First-principles data

- tetragonal Nb6VCr [I4/mmm]: r²SCAN colour parameter L* 83, a* -1, CIELAB b* (+ yellow, − blue) 4, CIE 1976 a,b chroma 4